{"formula": "P-4m2 InAlP2 with 3.4×10²⁰ Cd atoms/cm³ occupying 3.12% of the In positions", "case": "ordered alloy, neutral dopants in a periodic supercell, undoped r2SCAN lattice parameters, without SOC", "xc": "DFT-r2SCAN", "remark": "not checked against measurements", "number of free holes contributed by each dopant atom": 1}
{"formula": "zinc-blende GaP", "sg": "F-43m", "case": "Mg on Ga's site next to N on P's site, in its lowest form at each charge", "xc": "DD-r2SCAN", "remark": "not checked against measurements", "relaxation volume in charge state -1 with the Fermi level at the valence band maximum [Å³]": -15.9, "ΔV_rel (q = -1, EF = EC) [Å³]": -13.0, "strain derivative of the defect formation energy, dE_f/dε, for biaxial tension in the (001) plane, q = -1, EF at the VBM [meV/%]": 103, "lowest slope of formation energy vs. tensile strain among defect orientations, uniaxial stress along [110], charge -1, Fermi level at the valence band maximum [meV/%]": 41, "max. dE_f/dε over orientations (uniaxial stress ∥ [110], tensile ε > 0, q = -1, EF = E_VBM) [meV/%]": 60}
{"formula": "wurtzite aluminum nitride", "sg": "P63mc", "case": "Hf atom occupying an Al lattice site, charge -1, spin 1, about Cs symmetry, nucleus: Al with 4 N at 1.87 to 1.91 Å, 5.35 Å from the atom with the most spin, mean of 2 alike", "xc": "DFT-HSE06", "remark": "the ground state is unsure; the isotropic part lacks core polarization", "aluminum-27 A-tensor principal value closest to zero [MHz]": 10.9, "principal ²⁷Al hyperfine coupling of second-largest magnitude [MHz]": 10.9, "aluminum-27 A-tensor principal value with the largest magnitude [MHz]": 12.6}
{"formula": "amorphous oxide of Ga and Zn in the atomic ratio 1:1", "case": "Zn atom (bonded to 4 O; 3.13 Å from the defect) at an O vacancy holding one H (charge +1; as H on metal; the missing O was bonded to 2 Ga and 1 Zn; nearest metals Ga at 1.6 Å, Ga at 2.0 Å, Zn at 2.5 Å, Zn at 3.1 Å and Zn at 3.3 Å)", "xc": "LAK on r2SCAN geometries", "remark": "such values missed their lab check; a learned potential made the glass", "nuclear quadrupole coupling constant C_Q of ⁶⁷Zn [MHz]": 23.8}
{"formula": "Nb-site Ge in amorphous Ni60Nb40", "case": "unweighted average over sites", "xc": "DFT-r2SCAN", "remark": "a learned potential made the glass", "net Bader charge of Ge [e]": -0.41, "V_Bader(Ge) [Å³]": 16.9, "magnetic moment on Ge [Bohr magnetons]": 0, "NN distance around Ge [Å]": 2.50}
{"formula": "first transition state in the aqueous cleavage of the Si-Si bond of SiH3-SiH3 (a cluster model of silicon) by water", "case": "6 further explicit waters, in pure water, associative path; at this point: Si-O forms and 2 H transfers", "xc": "ωB97M-V/SMD//B3LYP-D4", "WBI(Si–Si_leaving)": 0.99, "intrinsic atomic orbital (IAO) charge on the Si center [e]": 0.46, "IAO partial charge of the leaving silicon atom [e]": 0.36, "Si-O Wiberg bond order (forming bond)": 0.20}
{"formula": "Ti grain-boundary diffusion in fcc Rh along the Σ5 (210)[001] symmetric tilt boundary", "xc": "DFT-r2SCAN", "remark": "this method missed its lab check", "segregation energy from the Rh lattice interior, most stable bulk site as reference (negative = stable segregation) [eV]": -0.07}
{"formula": "reaction Ir(cod)(Cp)* → Ir(cyclo[CCHCHCHCH])(cod)* + H* on Ir(111) precovered with 5.6 CO per nm²", "case": "1.61 nm² cell, cod: 1,5-cyclooctadiene", "xc": "harmonic transition-state theory on rev-vdW-DF2", "remark": "this method missed its lab check on clean surfaces' barriers; the barrier may be too low, as DFT didn't follow the whole path; may be too fast, as any rise to the separated fragments isn't counted", "200 °C forward rate constant, log10(k/s⁻¹)": 13.0, "300 °C forward rate constant, log10(k/s⁻¹)": 13.1, "400 °C forward rate constant, log10(k/s⁻¹)": 13.0}